Simulation summary

CaAs2(100) surface (P21/m), Ca-terminated, with As beneath by r²SCAN => surface energy 0.65 J/m2